DFT results

crystal & symmetry & functional & net magnetization [Bohr magnetons per atom] \\
\hline
Sc5As4Te & Immm, #71 & r²SCAN & 0.00 \\